crystal & system & functional & remark & log10 of the net turnover frequency in s⁻¹ at 150 °C, neglecting competing reactions & log10 of the net turnover frequency in s⁻¹ at 250 °C, neglecting competing reactions & log10 of the net turnover frequency in s⁻¹ at 350 °C, neglecting competing reactions \\
\hline
amorphous HfO$_{2}$ with 6.7×10¹⁴ OH/cm² & reaction O-H* + Ru(EtCp)2 → O-Ru(EtCp)* + EtCpH (Ru(EtCp)2 = bis(ethylcyclopentadienyl)ruthenium) at a full inhibitor layer of butanethiol (bound by BuSH + OH* → C4H9S* + H2O; 3.3 per nm²), 1.19 nm² cell, gas at 10 Pa & transition-state theory on optB88-vdW//r2SCAN+rVV10 & not checked against measurements; from a constrained structure, not a true saddle; one patch of a glass that a learned potential made; the separated products may be too high; with estimated vibrations & -9.9 & -8.4 & -7.3 \\